First-principles data

rev-vdW-DF2 predicts that the reaction Ru(EtCp)(dmpd)* → Ru(cyclo[C(CHCH3)CHCHCHCH])(dmpd)* + H* on Ru(0001) precovered with 7.5 NH per nm² (1.59 nm² cell, dmpd: 2,4-dimethylpentadienyl) has a length of the breaking C-H bond in the transition state of 1.65 Å, an abs(ν_imag) at the TS, rigid slab of 932 cm⁻¹, a q_ads(TS), net Bader charge of -0.27 e and a ZPE difference between transition state and initial state of -0.18 eV. rev-vdW-DF2 gives the elementary step CH4* → CH3* + H* at the Al/Co-terminated (110) surface of CoAl a length of the breaking C-H bond in the transition state of 1.51 Å, an abs(ν_imag) at the TS, rigid slab of 986 cm⁻¹, a q_ads(TS), net Bader charge of -0.23 e and a ZPE difference between transition state and initial state of -0.12 eV.